First-principles data

Compound; Space group; Functional; Density of states within about 0.4 eV of the Fermi level [states/eV per atom]
WMo8Pt3; No. 10; PBEsol; 0.833